According to r2SCAN meta-GGA, monoclinic AgRu(PO4)2 in C2/m, no. 12 has an elastic constant C46 of 25.4 GPa.
At the r²SCAN+U level, orthorhombic Fe2GaO2(BO3) in Pbam, no. 55 shows an elastic constant C44 of 24.0 GPa, an elastic constant C55 of 44.5 GPa and an elastic constant C66 of 95.3 GPa.
At the r2SCAN meta-GGA level, triclinic La2SiO4(CN2) in P-1, no. 2 shows an elastic constant C11 of 208 GPa, an elastic constant C12 of 70.4 GPa, an elastic constant C13 of 61.4 GPa, an elastic constant C22 of 185 GPa, an elastic constant C23 of 56.6 GPa and an elastic constant C33 of 179 GPa.
At the r²SCAN+rVV10 level, monoclinic Sn2SF2 in C2/m, no. 12 shows an elastic constant C11 of 42.0 GPa, an elastic constant C12 of 8.6 GPa, an elastic constant C13 of 21.2 GPa, an elastic constant C22 of 40.4 GPa, an elastic constant C23 of 12.6 GPa and an elastic constant C33 of 53.0 GPa.
At the r²SCAN+rVV10 level, monoclinic CuMnP2S6 in C2, no. 5 shows an elastic constant C44 of 7.7 GPa, an elastic constant C55 of 7.6 GPa, an elastic constant C66 of 26.4 GPa, an elastic constant C15 of 3.0 GPa, an elastic constant C25 of -1.4 GPa and an elastic constant C35 of 0.1 GPa.
At the r²SCAN+rVV10 level, monoclinic CsNbCl6 in C2/c, no. 15 shows an elastic constant C44 of 8.0 GPa, an elastic constant C55 of 9.5 GPa, an elastic constant C66 of 8.0 GPa, an elastic constant C15 of -2.6 GPa, an elastic constant C25 of 3.2 GPa and an elastic constant C35 of 0.7 GPa.
At the r2SCAN meta-GGA level, tetragonal Ba2Cu2SeSF2 in P4mm, no. 99 shows an elastic constant C11 of 112 GPa, an elastic constant C12 of 32.4 GPa, an elastic constant C13 of 49.1 GPa, an elastic constant C33 of 85.1 GPa, an elastic constant C44 of 32.2 GPa and an elastic constant C66 of 20.5 GPa.
At the r²SCAN+rVV10 level, monoclinic LaGaSe3 in C2/m, no. 12 shows an elastic constant C46 of 1.6 GPa.
At the r2SCAN meta-GGA level, CaCu5-type LaCu5 in P6/mmm, no. 191 shows an elastic constant C11 of 146 GPa, an elastic constant C12 of 84.9 GPa, an elastic constant C13 of 88.6 GPa, an elastic constant C33 of 158 GPa and an elastic constant C44 of 30.2 GPa.
According to r²SCAN+rVV10, orthorhombic BaMnSnSe4 in Fdd2, no. 43 has an elastic constant C11 of 57.0 GPa, an elastic constant C12 of 20.4 GPa, an elastic constant C13 of 19.9 GPa, an elastic constant C22 of 43.9 GPa, an elastic constant C23 of 23.9 GPa and an elastic constant C33 of 63.4 GPa.
According to r2SCAN meta-GGA, monoclinic Cr5Se8 in C2/m, no. 12 has an elastic constant C11 of 74.9 GPa, an elastic constant C12 of 38.1 GPa, an elastic constant C13 of 35.7 GPa, an elastic constant C22 of 112 GPa, an elastic constant C23 of 38.9 GPa and an elastic constant C33 of 117 GPa.
At the r2SCAN meta-GGA level, BaAlGe3 in Fmm2 shows an elastic constant C11 of 99.8 GPa, an elastic constant C12 of 60.8 GPa, an elastic constant C13 of 22.8 GPa, an elastic constant C22 of 97.6 GPa, an elastic constant C23 of 22.2 GPa and an elastic constant C33 of 118 GPa.
According to r2SCAN meta-GGA, hexagonal CaAg3Ga2 in P6/mmm, no. 191 has an elastic constant C11 of 111 GPa, an elastic constant C12 of 51.9 GPa, an elastic constant C13 of 51.9 GPa, an elastic constant C33 of 133 GPa and an elastic constant C44 of 33.0 GPa.
At the r2SCAN meta-GGA level, orthorhombic ScIrZn in Cmcm, no. 63 shows an elastic constant C11 of 248 GPa, an elastic constant C12 of 114 GPa, an elastic constant C13 of 127 GPa, an elastic constant C22 of 186 GPa, an elastic constant C23 of 102 GPa and an elastic constant C33 of 192 GPa.
At the r2SCAN meta-GGA level, orthorhombic ScInGe in Cmcm, no. 63 shows an elastic constant C44 of 27.2 GPa, an elastic constant C55 of 29.0 GPa and an elastic constant C66 of 48.5 GPa.
According to r²SCAN+U, monoclinic LaCoAsO6 in C2, no. 5 has an elastic constant C46 of -31.2 GPa.